First-principles data

crystal	space group	theory	result
Zn₂Cu₃Ca₄As₅	P6₃/mmc, hexagonal	DFT-r2SCAN	splitting of the top two valence bands 0.00 eV
Zn₁₅Rh	P-6m2, hexagonal	DFT-r2SCAN	average volume per atom 13.9 Å³ per atom
AuTlI₂Br₆	P-1, triclinic	r²SCAN+rVV10	average volume per atom 35.5 Å³ per atom
Pt₃Ge₂Si₂	C2/m, monoclinic	DFT-r2SCAN	average volume per atom 16.6 Å³ per atom